DFT-HSE06 run on PdZnF4 [I-4], neutral F interstitial, 24-atom cell, from the pure elements (remark: doubtful: it includes the strain energy of another functional's geometry) finished: ΔEf = -0.65 eV